Simulation summary

- Ta(CH₃O)₃N(a) → Ta(CH₃O)₃(a) + N(a) step on an ε-TaN(101̄1) slab terminated by N: rev-vdW-DF2 (remark: the saddle is mainly another motion than the bond's breaking) Ta-N bond length in the transition state (breaking bond) 3.39 Å, rigid-slab imaginary frequency at the first-order saddle point, given as a positive number 116 cm⁻¹, net Bader charge of the adsorbate at the transition state -1.03 e, zero-point vibrational energy correction to the forward reaction barrier -0.02 eV